DFT results

| compound | space group | theory | result |
|---|---|---|---|
| Cu₂Ge₂SiAs₄ | I4̄m2 | a learned potential, quasi-harmonic to first order, on a structure that the potential relaxed and DFT didn't | mean linear thermal expansion at 300 K by a learned potential 4.8 10⁻⁶/K; mean linear thermal expansion from 300 to 1000 K by a learned potential 5.4 10⁻⁶/K; mean Grüneisen parameter at 300 K by a learned potential 0.61; thermal pressure coefficient at 300 K by a learned potential 1.11 MPa/K; thermal expansion along a at 300 K by a learned potential 4.1 10⁻⁶/K; thermal expansion along b at 300 K by a learned potential 4.1 10⁻⁶/K |
| Mg₂Pd₅CdPb₂ | R3m | a learned potential, quasi-harmonic to first order, on a structure that the potential relaxed and DFT didn't | mean linear thermal expansion at 300 K by a learned potential 17.7 10⁻⁶/K; mean linear thermal expansion from 300 to 1000 K by a learned potential 18.0 10⁻⁶/K; mean Grüneisen parameter at 300 K by a learned potential 2.65; thermal pressure coefficient at 300 K by a learned potential 6.22 MPa/K; thermal expansion along a at 300 K by a learned potential 17.7 10⁻⁶/K; thermal expansion along b at 300 K by a learned potential 17.7 10⁻⁶/K |
| TiCuGa₂ | P4/mmm | a learned potential, quasi-harmonic to first order, on a structure that the potential relaxed and DFT didn't | mean linear thermal expansion at 300 K by a learned potential 13.7 10⁻⁶/K; mean linear thermal expansion from 300 to 1000 K by a learned potential 14.3 10⁻⁶/K; mean Grüneisen parameter at 300 K by a learned potential 1.80; thermal pressure coefficient at 300 K by a learned potential 4.85 MPa/K; thermal expansion along a at 300 K by a learned potential 14.6 10⁻⁶/K; thermal expansion along b at 300 K by a learned potential 14.6 10⁻⁶/K |
| LiCdBi | F4̄3m | PET-OMAD, quasi-harmonic to first order (on a structure that the potential relaxed and DFT didn't) | mean linear thermal expansion at 300 K by a learned potential 18.6 10⁻⁶/K; mean Grüneisen parameter at 300 K by a learned potential 1.30; thermal expansion along a at 300 K by a learned potential 18.6 10⁻⁶/K; thermal expansion along b at 300 K by a learned potential 18.6 10⁻⁶/K; thermal expansion along c at 300 K by a learned potential 18.6 10⁻⁶/K |